First-principles data

Calculations on Ga substituting for Al (site 1 of 5) in InAl5P4Sb2 (P3m1) (1 in 15) with r2SCAN yield a density of states within about 0.4 eV of the Fermi level of 0.090 states/eV per atom.

With rVV10, we obtain for a sheet of Bi2In3SbTe9 (Cm) (1 layer) an ionization potential of 5.43 eV.

Calculations on cubic antiperovskite Na3SeH with PBEsol+D3(BJ) yield a longitudinal speed of sound in a polycrystal of 4.891 km/s, a transverse speed of sound in a polycrystal of 3.033 km/s and an elastic Debye temperature of 387.2 K.

Calculations on the (110) Ca3Mg4La surface (#123) (slab thickness = 11.1 Å) with r2SCAN yield a surface energy of 0.67 J/m2.

With HSE06, we obtain for a sulfur dopant on a nitrogen site (S_N) (site 2 of 2) in Al8C3N4 (#166) (substituted fraction x = 1/12) a density of states within about 0.4 eV of the Fermi level of 0.074 states/eV per atom.

Calculations on a potassium dopant on a strontium site (K_Sr) (site 1 of 2) in Sr2CuO2ClBr (#107) (substituted fraction x = 1/10) with HSE06 yield a substitution energy of 3.42 eV.

Calculations on NiAs-type NbS with PBEsol yield a density of states within about 0.2 eV of the Fermi level of 0.652 states/eV per atom and a mean Fermi velocity of 5.442 10⁵ m/s.

With HSE06, we obtain for a bismuth dopant on a tellurium site (Bi_Te) (site 1 of 7) in Cd8SeTe7 (#156) (substituted fraction x = 1/21) (remark: doubtful) a net spin moment of the cell of 0.000 μB and a largest spin moment on one atom of 0.000 μB.